Computed values

Cd2Rh3Nb (P4/mmm, tetragonal); DFT-r2SCAN (remark: without LO-TO splitting); highest phonon wavenumber at q = 0 (without LO–TO splitting): 217 1/cm
Au2AgCu (P4/mmm); r2SCAN+D3(BJ); average volume per atom: 15.6 Å³ per atom
Sn2Ge3Si3 (Cm, monoclinic); optB88-vdW (remark: doubtful: it includes the strain energy of another functional's geometry); formation energy: 0.10 eV per atom
TiHf2S6 (P-3m1, trigonal), (0001) biaxial strain, ε = +2%; DD-RSH-CAM; calculated min. direct gap: 1.718 eV
Mg3SSe2 (P3m1, trigonal); DFT-HSE06; electron band mass: 0.23 m_0
InKCl4 (I41/a, tetragonal); r2SCAN+rVV10; average volume per atom: 28.9 Å³ per atom
dehydroxylated pyrophyllite (Al2Si4O11) (P-1), +1.5% uniaxial strain along [010]; rVV10; strain energy per atom: 1.433 meV per atom; uniaxial stress (tension positive): 2.364 GPa
MgSrS2O8 (P-3m1, trigonal); DFT-r2SCAN; electron band mass: 0.53 m_0